We ran rVV10 on triclinic Sn₃Se₃S₂Te (#1) and found that its bulk modulus is 34 GPa. We ran DFT-LDA on orthorhombic Al₃InP₂SbAs (#38) and found that its longitudinal speed of sound in a polycrystal is 5.415 km/s, its transverse speed of sound in a polycrystal is 2.965 km/s and its elastic Debye temperature is 343.1 K. When tetragonal intermetallic Mo₆IrPt (#123) is calculated with HSE (remark: doubtful: it includes the strain energy of another functional's geometry), the energy of formation is 0.01 eV/atom. When triclinic AlInAg₂S₂Se₂ (#1) is calculated with HSE, the lattice constant a is 5.958 Å, the lattice constant b is 5.961 Å, the lattice constant c is 6.929 Å, the density is 4.869 g/cm³ and the mean distance to the nearest neighbour is 2.401 Å.